First-principles data

At the r2SCAN+rVV10 level, the reaction [C6H6N]* + MoCl5 → Cl* + [C6H6N]MoCl4* at a full inhibitor layer of aniline (bound by aniline → C6H6N* + ½ H2; 3.7 per nm²) on clean (110) facet of Cu (lateral cell area: 1.08 nm²) (remark: an unconfirmed saddle) shows a net Bader charge of the reacting Cu atom at the TS of 0.33 e, a net Bader charge of the reacting N atom at the TS of -1.23 e, a net Bader charge of the reacting Mo atom at the TS of 1.75 e and a net Bader charge of the reacting Cl atom at the TS of -0.62 e.